DFT results

Crystal  System  Method  Shortest Sr–C separation, defect charge +2 [angstrom]  Δr(Sr) from the lattice site, q = +2 [angstrom]  Shortest Sr–C separation, defect charge +1 [angstrom]  Δr(Sr) from the lattice site, q = +1 [angstrom]  Shortest Sr–C separation, defect charge 0 [angstrom]  Δr(Sr) from the lattice site, q = 0 [angstrom]
β-silicon carbide  strontium replacing silicon  HSE06  2.33  0.04  2.32  0.18  2.30  0.22